Compound; Space group; Case; Theory; WF [eV]
CaNbRh2; P4/mmm; (110) surface, 11.1 Å film; r2SCAN; 3.51